First-principles data

Task: estimate the scalar-relativistic Hartree-Fock result for an isolated pair of neutral Si and Ag atoms (lowest electronic state found, relative to the separate atoms) (remark: not checked against measurements).
Answer: pair interaction energy at an interatomic distance of 0.2 Å 11696.4 eV, pair interaction energy at an interatomic distance of 0.25 Å 7184.6 eV, pair interaction energy at an interatomic distance of 0.3 Å 4754.8 eV, pair interaction energy at an interatomic distance of 0.35 Å 3317.1 eV, pair interaction energy at an interatomic distance of 0.4 Å 2343.6 eV and pair interaction energy at an interatomic distance of 0.45 Å 1677.8 eV

Task: estimate the scalar-relativistic LDA result for the niobium–iridium neutral-atom pair in isolation (ΔE = E_pair − ΣE_atom, lowest electronic state identified) (remark: not checked against measurements; lacks spin-orbit coupling, which matters here).
Answer: pair interaction energy at an interatomic distance of 1.8 Å -5.732 eV and pair interaction energy at an interatomic distance of 2 Å -7.710 eV

Q: What does scalar-relativistic Hartree-Fock give for the nitrogen–neon neutral-atom pair in isolation (ΔE = E_pair − ΣE_atom, lowest electronic state identified) (remark: not checked against measurements)?
A: The pair interaction energy at an interatomic distance of 0.07 Å is 9173.7 eV, the pair interaction energy at an interatomic distance of 0.1 Å is 5470.5 eV, the pair interaction energy at an interatomic distance of 0.125 Å is 3838.9 eV, the pair interaction energy at an interatomic distance of 0.15 Å is 2819.6 eV, the pair interaction energy at an interatomic distance of 0.2 Å is 1685.5 eV and the pair interaction energy at an interatomic distance of 0.25 Å is 1115.1 eV.

Q: What does scalar-relativistic LDA give for the helium–osmium neutral-atom pair in isolation (ΔE = E_pair − ΣE_atom, lowest electronic state identified) (remark: not checked against measurements; lacks spin-orbit coupling, which matters here)?
A: The pair interaction energy at an interatomic distance of 1.2 Å is 4.964 eV, the pair interaction energy at an interatomic distance of 1.3 Å is 2.651 eV, the pair interaction energy at an interatomic distance of 1.4 Å is 1.430 eV, the pair interaction energy at an interatomic distance of 1.5 Å is 0.862 eV, the pair interaction energy at an interatomic distance of 1.6 Å is 0.667 eV and the pair interaction energy at an interatomic distance of 1.8 Å is 0.604 eV.

Task: estimate the scalar-relativistic MP2 result for the nickel–niobium neutral-atom pair in isolation (ΔE = E_pair − ΣE_atom, lowest electronic state identified) (remark: not checked against measurements).
Answer: pair interaction energy at an interatomic distance of 0.3 Å 7469.2 eV, pair interaction energy at an interatomic distance of 0.35 Å 4997.3 eV, pair interaction energy at an interatomic distance of 0.4 Å 3481.9 eV, pair interaction energy at an interatomic distance of 0.45 Å 2480.2 eV, pair interaction energy at an interatomic distance of 0.5 Å 1811.3 eV and pair interaction energy at an interatomic distance of 0.6 Å 1006.3 eV

Task: estimate the scalar-relativistic PBE0 result for an isolated pair of neutral Mo and Cd atoms (lowest electronic state found, relative to the separate atoms) (remark: not checked against measurements).
Answer: pair interaction energy at an interatomic distance of 0.35 Å 8076.1 eV, pair interaction energy at an interatomic distance of 0.4 Å 5545.9 eV, pair interaction energy at an interatomic distance of 0.45 Å 3944.1 eV, pair interaction energy at an interatomic distance of 0.5 Å 2905.2 eV, pair interaction energy at an interatomic distance of 0.6 Å 1670.0 eV and pair interaction energy at an interatomic distance of 0.7 Å 981.2 eV

Task: estimate the scalar-relativistic Hartree-Fock result for the manganese–tantalum neutral-atom pair in isolation (ΔE = E_pair − ΣE_atom, lowest electronic state identified) (remark: not checked against measurements; lacks spin-orbit coupling, which matters here).
Answer: pair interaction energy at an interatomic distance of 1 Å 127.9 eV, pair interaction energy at an interatomic distance of 1.1 Å 78.01 eV, pair interaction energy at an interatomic distance of 1.2 Å 48.81 eV, pair interaction energy at an interatomic distance of 1.3 Å 31.49 eV, pair interaction energy at an interatomic distance of 1.4 Å 20.94 eV and pair interaction energy at an interatomic distance of 1.5 Å 14.42 eV

Task: estimate the scalar-relativistic MP2 result for an isolated pair of neutral V and Ni atoms (lowest electronic state found, relative to the separate atoms) (remark: not checked against measurements).
Answer: pair interaction energy at an interatomic distance of 0.25 Å 7118.6 eV, pair interaction energy at an interatomic distance of 0.3 Å 4569.0 eV, pair interaction energy at an interatomic distance of 0.35 Å 3097.1 eV, pair interaction energy at an interatomic distance of 0.4 Å 2197.4 eV, pair interaction energy at an interatomic distance of 0.45 Å 1576.5 eV and pair interaction energy at an interatomic distance of 0.5 Å 1100.1 eV

Task: estimate the scalar-relativistic CCSD(T) result for the cobalt–antimony neutral-atom pair in isolation (ΔE = E_pair − ΣE_atom, lowest electronic state identified) (remark: not checked against measurements).
Answer: pair interaction energy at an interatomic distance of 1.4 Å 25.83 eV, pair interaction energy at an interatomic distance of 1.5 Å 15.87 eV, pair interaction energy at an interatomic distance of 1.6 Å 9.461 eV, pair interaction energy at an interatomic distance of 1.8 Å 2.774 eV and pair interaction energy at an interatomic distance of 2.2 Å -0.947 eV

Q: What does scalar-relativistic LDA give for the silver–hafnium neutral-atom pair in isolation (ΔE = E_pair − ΣE_atom, lowest electronic state identified) (remark: not checked against measurements; lacks spin-orbit coupling, which matters here)?
A: The pair interaction energy at an interatomic distance of 1.8 Å is 4.422 eV, the pair interaction energy at an interatomic distance of 2 Å is 0.368 eV, the pair interaction energy at an interatomic distance of 2.2 Å is -1.385 eV and the pair interaction energy at an interatomic distance of 2.4 Å is -2.044 eV.

Task: estimate the scalar-relativistic LDA result for an isolated pair of neutral Cl and Ti atoms (lowest electronic state found, relative to the separate atoms) (remark: not checked against measurements).
Answer: pair interaction energy at an interatomic distance of 0.2 Å 7272.5 eV, pair interaction energy at an interatomic distance of 0.25 Å 4674.5 eV, pair interaction energy at an interatomic distance of 0.3 Å 3097.0 eV, pair interaction energy at an interatomic distance of 0.35 Å 2111.3 eV, pair interaction energy at an interatomic distance of 0.4 Å 1494.2 eV and pair interaction energy at an interatomic distance of 0.45 Å 1090.9 eV

Task: estimate the scalar-relativistic CCSD(T) result for an isolated pair of neutral Na and In atoms (lowest electronic state found, relative to the separate atoms) (remark: not checked against measurements).
Answer: pair interaction energy at an interatomic distance of 0.2 Å 9783.6 eV, pair interaction energy at an interatomic distance of 0.25 Å 6013.6 eV, pair interaction energy at an interatomic distance of 0.3 Å 3963.1 eV, pair interaction energy at an interatomic distance of 0.35 Å 2766.0 eV, pair interaction energy at an interatomic distance of 0.4 Å 1984.7 eV and pair interaction energy at an interatomic distance of 0.45 Å 1434.2 eV

Q: What does scalar-relativistic CCSD(T) give for the lithium–ruthenium neutral-atom pair in isolation (ΔE = E_pair − ΣE_atom, lowest electronic state identified) (remark: not checked against measurements)?
A: The pair interaction energy at an interatomic distance of 0.1 Å is 8970.6 eV, the pair interaction energy at an interatomic distance of 0.125 Å is 6181.4 eV, the pair interaction energy at an interatomic distance of 0.15 Å is 4471.8 eV, the pair interaction energy at an interatomic distance of 0.2 Å is 2618.2 eV, the pair interaction energy at an interatomic distance of 0.25 Å is 1700.8 eV and the pair interaction energy at an interatomic distance of 0.3 Å is 1159.0 eV.

Q: What does scalar-relativistic r²SCAN give for the potassium–palladium neutral-atom pair in isolation (ΔE = E_pair − ΣE_atom, lowest electronic state identified) (remark: not checked against measurements)?
A: The pair interaction energy at an interatomic distance of 2 Å is -0.409 eV and the pair interaction energy at an interatomic distance of 2.2 Å is -1.109 eV.

Task: estimate the scalar-relativistic ωB97M-V result for the sulfur–rubidium neutral-atom pair in isolation (ΔE = E_pair − ΣE_atom, lowest electronic state identified) (remark: not checked against measurements).
Answer: pair interaction energy at an interatomic distance of 1.1 Å 81.31 eV, pair interaction energy at an interatomic distance of 1.2 Å 53.44 eV, pair interaction energy at an interatomic distance of 1.3 Å 35.26 eV, pair interaction energy at an interatomic distance of 1.4 Å 23.52 eV, pair interaction energy at an interatomic distance of 1.5 Å 15.97 eV and pair interaction energy at an interatomic distance of 1.6 Å 10.81 eV

Q: What does scalar-relativistic CCSD(T) give for the lithium–platinum neutral-atom pair in isolation (ΔE = E_pair − ΣE_atom, lowest electronic state identified) (remark: not checked against measurements)?
A: The pair interaction energy at an interatomic distance of 0.125 Å is 9656.8 eV, the pair interaction energy at an interatomic distance of 0.15 Å is 6856.2 eV, the pair interaction energy at an interatomic distance of 0.2 Å is 3783.0 eV, the pair interaction energy at an interatomic distance of 0.25 Å is 2310.1 eV, the pair interaction energy at an interatomic distance of 0.3 Å is 1516.5 eV and the pair interaction energy at an interatomic distance of 0.35 Å is 1037.8 eV.